Simulation summary

Q: What does r²SCAN+SOC give for TaTi3C2 [Pm]?
A: The electronic density of states near the Fermi level (within about 0.2 eV) is 0.691 states/eV per atom.

Task: estimate the r²SCAN+SOC result for orthorhombic NbGe2 [Fddd].
Answer: electronic density of states near the Fermi level (within about 0.2 eV) 0.340 states/eV per atom

Q: What does DFT-r2SCAN give for VPd2Ni2 [C2/m]?
A: The electronic density of states near the Fermi level (within about 0.2 eV) is 1.119 states/eV per atom.

Q: What does DFT-r2SCAN give for BeHf [Cmcm]?
A: The electronic density of states near the Fermi level (within about 0.2 eV) is 1.009 states/eV per atom, the ⟨vF⟩ is 3.011 10⁵ m/s, the Drude plasma energy ħω_p averaged over directions is 4.510 eV and the direction-averaged ρλ is 9.510 10⁻¹⁶ Ω m².

Q: What does r²SCAN+SOC give for orthorhombic W5TiTa2 [Pmm2]?
A: The electronic density of states near the Fermi level (within about 0.2 eV) is 0.859 states/eV per atom.

Q: What does DFT (LDA) give for orthorhombic Au3Pt2Y [Imm2]?
A: The electronic density of states near the Fermi level (within about 0.2 eV) is 0.281 states/eV per atom.

Q: What does WC give for monoclinic BiPbAg [C2/m] (remark: doubtful: the cells may differ in a second way, such as a distortion that only some of them made, so their differences needn't come from the stated change)?
A: The electronic density of states near the Fermi level (within about 0.2 eV) is 0.313 states/eV per atom.

Q: What does DFT-r2SCAN give for trigonal Zr2SSe2Te [P3m1]?
A: The electronic density of states near the Fermi level (within about 0.2 eV) is 0.140 states/eV per atom.

Q: What does DFT (LDA) give for rhombohedral IrSr2Ge [R3m]?
A: The electronic density of states near the Fermi level (within about 0.2 eV) is 0.895 states/eV per atom and the ⟨vF⟩ is 3.264 10⁵ m/s.

Q: What does OFR2 give for cubic Ag5Sr [F-43m] (at 2 GPa) (remark: doubtful)?
A: The electronic density of states near the Fermi level (within about 0.2 eV) is 0.503 states/eV per atom.

Task: estimate the TM result for orthorhombic SnSc [Cmcm].
Answer: electronic density of states near the Fermi level (within about 0.2 eV) 0.574 states/eV per atom and ⟨vF⟩ 4.391 10⁵ m/s

Q: What does DFT-r2SCAN give for tetragonal Ru4FeMnZr2 [I4/mmm]?
A: The electronic density of states near the Fermi level (within about 0.2 eV) is 0.577 states/eV per atom, the spin polarization near the Fermi level is 61.68 % and the largest atomic spin magnetic moment is 3.767 μB.